DFT results

tetragonal MnLi2SiSe4 [I-42m], +2.25% biaxial strain parallel to (001), zero out-of-plane strain by PBEsol+DMFT => calculated band gap 2.67 eV
orthorhombic ordered Ba0.5Sr0.5Se0.75Te0.25 [Pmmm], biaxial ε_∥ = +2%, (001) plane by sX-LDA => calculated band gap 2.29 eV
monoclinic Pt2Pd [C2/m] by r2SCAN => calculated band gap 0.00 eV
trigonal Ca3Al3Ge2NbO14 [P321] by DD-RSH-CAM => calculated band gap 7.37 eV